Calculated properties

| Compound | Symmetry | System | Method | Result | measured |
|---|---|---|---|---|---|
| hexagonal CrCoAs | P-62m | no spin | r2SCAN meta-GGA | mass density 8.56 g cm⁻³; cohesive energy of the solid 3.60 eV per atom; electronic DOS g(E_F) 0.93 per eV per atom | - |
| aragonite CaCO3 | Pnma | - | r2SCAN+rVV10 | mass density 3.02 g cm⁻³; energy above the convex hull of competing phases -220 meV/atom; cohesive energy of the solid 6.18 eV per atom | density 2.9 g/cm³ (aragonite); CaCO3 (R-3c): cohesive energy 2850 kJ/mol, or 5.908 eV per atom (standard enthalpy of atomization) |
| tetragonal Ba2Ti2Ta3O9 | P4/mmm | - | r2SCAN meta-GGA | mass density 8.49 g cm⁻³; energy above the convex hull of competing phases 6 meV/atom; cohesive energy of the solid 6.92 eV per atom; electronic DOS g(E_F) 0.24 per eV per atom | - |
| Lu2MnAu2 | P4/mbm | - | r2SCAN meta-GGA | mass density 12.21 g cm⁻³; cohesive energy of the solid 4.39 eV per atom; electronic DOS g(E_F) 0.914 per eV per atom | - |
| monoclinic Sc3Co | C2/m | - | DFT (PBEsol) | mass density 4.13 g cm⁻³; electronic DOS g(E_F) 1.18 per eV per atom | - |
| CsLiCl2 | P4/nmm | - | DFT (PBE) | mass density 2.96 g cm⁻³; energy above the convex hull of competing phases 14 meV/atom; cohesive energy of the solid 3.23 eV per atom | - |
| monoclinic Pb2PdBr6 | P2_1/c | - | r2SCAN+rVV10 | mass density 5.70 g cm⁻³; energy above the convex hull of competing phases 61 meV/atom; cohesive energy of the solid 2.95 eV per atom | - |
| orthorhombic TiCrB4 | Pmma | - | r2SCAN meta-GGA | mass density 4.85 g cm⁻³; energy above the convex hull of competing phases 9 meV/atom; cohesive energy of the solid 6.21 eV per atom; electronic DOS g(E_F) 0.23 per eV per atom | - |
| CuGeTeO6 | C2 | - | r2SCAN meta-GGA | mass density 6.15 g cm⁻³; energy above the convex hull of competing phases 41 meV/atom; cohesive energy of the solid 4.19 eV per atom | - |
| pyrochlore lutetium pyrogermanate | - | - | DFT (PBEsol) | mass density 8.53 g cm⁻³ | - |
| trigonal Cs2TeF6 | P-3m1 | - | DFT (PBE) | mass density 4.28 g cm⁻³; cohesive energy of the solid 3.68 eV per atom | - |
| orthorhombic KTaMoO6 | Ima2 | no spin | r2SCAN meta-GGA | mass density 4.73 g cm⁻³; cohesive energy of the solid 6.07 eV per atom | - |
| tetragonal GaOs2O6 | P4_2/mnm | - | DFT (PBEsol) | mass density 9.65 g cm⁻³; electronic DOS g(E_F) 0.79 per eV per atom | - |
| orthorhombic LiMn4AsTe3 | Pmmn | - | r2SCAN+rVV10 | mass density 4.93 g cm⁻³; energy above the convex hull of competing phases 83 meV/atom; cohesive energy of the solid 3.44 eV per atom; electronic DOS g(E_F) 0.37 per eV per atom | - |
| orthorhombic CrOCl2 | Immm | - | r2SCAN+U | mass density 3.08 g cm⁻³; electronic DOS g(E_F) 0.149 per eV per atom | - |
| tetragonal silicon dioxide | I-4m2 | - | r2SCAN meta-GGA | mass density 1.59 g cm⁻³; energy above the convex hull of competing phases 45 meV/atom; cohesive energy of the solid 6.43 eV per atom | SiO2 (amorphous, fused quartz glass): density 2.2 g/cm³ (293 K); SiO2 (phase not stated): cohesive energy 6.25 eV per atom (from heats of formation and atomization) |
| tetragonal ThReSi3 | I4mm | - | r2SCAN meta-GGA | mass density 9.06 g cm⁻³; cohesive energy of the solid 5.97 eV per atom; electronic DOS g(E_F) 0.47 per eV per atom | - |
| monoclinic PtSc4Te5 | C2/m | - | optB86b-vdW | mass density 6.08 g cm⁻³; energy above the convex hull of competing phases 214 meV/atom; electronic DOS g(E_F) 0.36 per eV per atom | - |
| Rb2ThCl6 | Fm-3m | - | r2SCAN+rVV10 | mass density 3.60 g cm⁻³; energy above the convex hull of competing phases 64 meV/atom; cohesive energy of the solid 4.24 eV per atom | - |
| triclinic CsFeO4 | P-1 | - | r2SCAN+U | mass density 3.62 g cm⁻³; energy above the convex hull of competing phases 66 meV/atom | - |
| orthorhombic UReCN | Pnma | - | r2SCAN meta-GGA | mass density 15.24 g cm⁻³; energy above the convex hull of competing phases 158 meV/atom; cohesive energy of the solid 7.00 eV per atom; electronic DOS g(E_F) 0.56 per eV per atom | - |
| cubic CdZn3Se4 | P-43m | - | r2SCAN meta-GGA | mass density 5.36 g cm⁻³; cohesive energy of the solid 2.76 eV per atom | - |
| orthorhombic ErWB2 | Pnma | - | DFT (PBE) | mass density 11.91 g cm⁻³; energy above the convex hull of competing phases 61 meV/atom; electronic DOS g(E_F) 0.45 per eV per atom | - |
| V2MoB6 | C2/m | - | DFT (PBE) | mass density 5.93 g cm⁻³; energy above the convex hull of competing phases 55 meV/atom; cohesive energy of the solid 6.65 eV per atom; electronic DOS g(E_F) 0.43 per eV per atom | - |